formula, symmetry, system, functional, remark, surface energy [J/m²]
MnCo7Pd24 intermetallic, "Pm-3m, No. 221", (111) slab, DFT (r2SCAN), -, 1.50
vanadium chromium carbide V2Cr2C3, "C2/m, No. 12", "(31-1) slab, treated as non-magnetic", DFT (PBEsol), -, 2.09
trigonal LiNbO3(11-23), -, -, DFT (r2SCAN), -, 1.18
BF4Ga(310), "I-42m, No. 121", -, DFT (r2SCAN), perhaps lowered by a distortion, 0.05